compound	space group	method	calculated bandgap energy [eV]
Cu2STe	P-4m2, #115	HSE06	0.0
TaPtGe	P21/m, #11	r²SCAN	0.0